Task: estimate the DFT-r2SCAN result for an ordered alloy with Mn on 1 of 8 Ti sites in TiN in Fm-3m (neutral Ti7MnN8 cell of symmetry Fm-3m, in tension along [100], other stresses relaxed).
Answer: ΔV/V0 at 15% tensile strain 9.4 %, ΔV/V0 at 17.5% tensile strain 11.0 % and ΔV/V0 at 20% tensile strain 12.6 %

Q: What does HSE06 on r2SCAN+rVV10 geometries give for wurtzite AlN with Zn on 4.17% of the cation sites and O on 4.17% of the anion sites (stress-free, one quasi-random Al46Zn2N46O2 cell, uniform polarization reversal through the layered hexagonal structure) (remark: not checked against measurements)?
A: The barrier height for polarization switching is 222.5 meV per formula unit.

Task: estimate the optB88-vdW on rev-vdW-DF2 geometries result for an ordered monolayer of the sulfonic acid C6H6O3S (R-SO3H → RSO3* + H*, R = phenyl, H* on a surface anion) on clean (1-102) facet of α-phase Al2O3 (remark: this kind of calculation missed its lab check).
Answer: surface density that minimises the energy per molecule, of the two values 2.74 and 4.11 4.11 molecules/nm²

Q: What does HSE06 on r2SCAN geometries give for an O atom (neighbours Zn at 1.82 Å (which has 3 O), Zn at 1.94 Å (4 O), Zn at 1.94 Å (4 O); 3.07 Å from the defect) at an O vacancy with one H 2.4 Å away (charge 0; as H on metal; the missing O was bonded to 1 Ga and 3 Zn; the metals nearest to the vacant site are Ga at 1.7 Å, Zn at 2.1 Å, Zn at 2.1 Å, Zn at 2.5 Å and Ga at 3.2 Å) in amorphous Ga-Zn-O with Ga:Zn = 1:5 (remark: not checked against measurements; a learned potential made the glass; this form is never the stable one in HSE06)?
A: The one-third of the trace of the ¹⁷O hyperfine tensor is -32.5 MHz, the smallest-magnitude ¹⁷O A-tensor principal component is -23.4 MHz, the intermediate-magnitude principal component of the oxygen-17 hyperfine interaction is -23.5 MHz and the ¹⁷O hyperfine tensor eigenvalue of greatest magnitude is -50.5 MHz.

Task: estimate the DFT-PBEsol result for randomly placed Sb atoms on Al sites in Al3Sc in Pm-3m (12.0 per 100 lattice sites, or 16% of the Al sites).
Answer: electronic density of states at the Fermi energy, N(EF) 0.43 states/(eV atom)

Task: estimate the RPBE on rescaled r2SCAN geometries result for the substitutional-interstitial Co-N pair (Co on the Cu site) in Cu in Fm-3m (cell with 108 lattice sites, defect–defect distance 3.12 Å, 3 bridging host atoms, N 6-fold coordinated to Cu) (remark: not checked against measurements).
Answer: binding energy of the complex (positive if association is favoured) -0.066 eV

Task: estimate the DD-r2SCAN result for manganese substituting for hafnium (Mn_Hf) in hafnon (HfSiO4) (μ_tot(q = +1) = 4 μB, μ_tot(q = 0) = 3 μB) (remark: the spin is unsure).
Answer: (+1/0) level relative to the valence band maximum 1.35 eV and donor ionization energy (+1/0) 7.23 eV

Task: estimate the r2SCAN ΔSCF on r2SCAN+rVV10 geometries result for a surface W atom (bonded to 10 W, and to Si of the adsorbate; level with the adsorbate-free surface's top heavy atom; one of 2 alike) beside the adsorbed product of the step SiH2* → SiH* + H* (earlier: SiH4 dissociates at its bond to H, then the fragment gives H to the face) on bare W(110) slab (coverage = 0.88/nm2) (remark: its lab check passed, but had no case like this; the product may have lower forms).
Answer: W 4f7/2 BE (vs. EF, one-point calibration to experiment) 31.04 eV, W 4f7/2 core-level shift with respect to the substrate line -0.36 eV, initial-state W 4f7/2 chemical shift referenced to the substrate signal -0.25 eV and final-state component of the W 4f7/2 CLS (referenced to the substrate line) -0.11 eV

Q: What does DFT-HSE06 give for the gallium-gallium pair (Ga_Zr–Ga_Zr) in monoclinic ZrO2 (charge -1, spin 1/2, about C1 symmetry, nucleus: Zr with 7 O at 2.03 to 2.29 Å, 2.2 Å from the atom with the most spin) (remark: this charge is never the stable one)?
A: The quadrupolar coupling constant of ⁹¹Zr is 31.9 MHz, the EFG asymmetry parameter η is 0.39, the net unpaired spin inside the atomic Voronoi polyhedron is -0.007 electrons, the integrated s spin density inside the atomic PAW sphere is -0.001 electrons and the d contribution to the site's PAW-sphere spin magnetisation is -0.007 electrons.

Q: What does DFT-PBEsol give for adsorbed Br* on the (0001) facet of Ru in P6_3/mmc (unreconstructed vicinal (01-19) surface, alternating A and B steps, mean terrace width 10.5 Å, one Br per 8.1 Å of step, Br in an hcp site at the close-packed A step (square microfacet), bound to 2 step-edge and 1 terrace Ru atoms) (remark: not checked against measurements)?
A: The relative energy ΔE with respect to the most favorable terrace site is -0.06 eV.

Q: What does LAK on r2SCAN geometries give for a Ga atom (neighbours O at 1.85, 1.87 and 1.90 Å; H at 1.63 Å; nearest metal Zn at 2.95 Å; 1.63 Å from the defect) at an O vacancy holding one H (charge 0; as H on metal; the missing O was bonded to 3 Ga; nearest metals Ga at 1.9 Å, Ga at 2.0 Å, Ga at 2.4 Å, Zn at 2.9 Å and Zn at 3.4 Å) in amorphous Ga-Zn-O with Ga:Zn = 1:1 (remark: a learned potential made the glass; it may ionize in a larger cell; this form is never the stable one in HSE06)?
A: The local s spin magnetization inside the PAW sphere is 0.073 electrons, the np↑ − np↓ within the atomic PAW sphere is 0.051 electrons and the l = 2 spin population in the atom's PAW augmentation sphere is 0.000 electrons.

Q: What does r2SCAN-D4//ωB97X-D3(BJ) give for the pre-reactive complex for the oxidative addition reaction CuI + CH3CH2I → Cu(C2H5)I2 in the gas phase (calculated as a singlet) (remark: not checked against measurements)?
A: The enthalpy at 298 K with respect to the infinitely separated reactants is -128.7 kJ mol⁻¹.